Q: What does GGA-PBEsol give for bismuth orthoniobate (BiNbO4) (space group Cmmm)?
A: The formation energy is -2.1 eV/atom.

Q: What does GGA-PBE give for IrRuNb2O8 (space group Cmmm) (uniaxial strain ε = +3% along [010])?
A: The lattice constant a is 6.611 Å, the lattice constant b is 6.873 Å, the lattice constant c is 6.187 Å, the density is 7.172 g/cm³, the mean distance to the nearest neighbour is 2.022 Å and the shortest distance from O to its first shell of neighbours is 2.005 Å.

Task: estimate the PET-MAD-S 1.6 (machine-learned potential) result for AgSrSeCl (space group P4/nmm).
Answer: lowest optical phonon at the zone centre (negative if imaginary) 45.71 cm⁻¹

Task: estimate the rigid-ion Morse (force field) result for GeTiO4 (space group F-43m) ((001) biaxial strain, ε = -4.5%).
Answer: energy relative to the unstrained cell 22.60 meV/atom and mean in-plane stress, positive in tension -3.741 GPa

Task: estimate the r²SCAN result for GaRu (space group Pm-3m) (fixed RuSi cell) (remark: without LO-TO splitting).
Answer: highest zone-center phonon 274 cm-1

Q: What does PET-OMat-S (machine-learned potential) give for Mn2SSe (space group P4mm) (remark: doubtful: it includes the strain energy of another functional's geometry)?
A: The formation energy is -0.4 eV/atom.

Task: estimate the GGA-PBEsol result for yttrium orthoscandate (YScO3) (space group R3c).
Answer: formation energy -3.6 eV/atom

Experiment gives unstrained SrS (Fm-3m) a bulk modulus of 58 GPa.
Task: estimate the PET-MAD-S 1.6+D3(BJ) (machine-learned potential) result for strontium monosulfide (SrS) (space group Fm-3m) (fixed SrSe cell).
Answer: bulk modulus 36 GPa

As measured, ZnO (hexagonal, P63mc) has a formation enthalpy of -350.5 kJ/mol (298 K).
Task: estimate the BLYP result for B1 zinc monoxide.
Answer: formation energy -1.3 eV/atom

Q: What does PET-OMat-S (machine-learned potential) give for AgLuS2 (space group I41/amd) ((100) biaxial strain, ε = -0.8%) (remark: without LO-TO splitting)?
A: The highest zone-center phonon is 300 cm-1.

Q: What does MACE-MPA-0 (machine-learned potential) give for Cu2Na (space group Fd-3m) (fixed NaAg2 cell)?
A: The longitudinal speed of sound in a polycrystal is 2.580 km/s, the transverse speed of sound in a polycrystal is 1.740 km/s and the elastic Debye temperature is 201.7 K.

Task: estimate the r²SCAN result for Cu3Zn2Ca (space group Cmmm) (uniaxial strain ε = -3% along [100]).
Answer: lattice constant a 5.067 Å, lattice constant b 8.916 Å, lattice constant c 4.112 Å, density 6.461 g/cm³, mean distance to the nearest neighbour 2.594 Å and shortest distance from Ca to its first shell of neighbours 2.927 Å

Task: estimate the r²SCAN result for VTiO4 (space group Cmmm).
Answer: density of states within about 0.2 eV of the Fermi level 0.432 states/eV per atom, spin polarisation near the Fermi level 100 % and largest spin moment on one atom 1.039 μB

In experiments on unstrained HfSiO4 (amorphous), the band gap is 6.0 eV.
Q: What does HSE06@PBE give for HfSiO4 (space group F-43m) (-0.8% biaxial strain in the (001) plane)?
A: The calculated band gap is 6.4 eV.

Task: estimate the PBE+D3(BJ) result for Hf2Se3Te (space group Cm) (ordered Cm structure).
Answer: volume 25 Å³/atom

Q: What does GGA-PBEsol give for Ti4IrPd3 (space group P4/mmm)?
A: The density is 9.639 g/cm³, the mean distance to the nearest neighbour is 2.690 Å, the lattice constant a is 6.537 Å, the lattice constant c is 2.834 Å and the mean distance from the Pd site to its 14 nearest neighbours is 2.896 Å.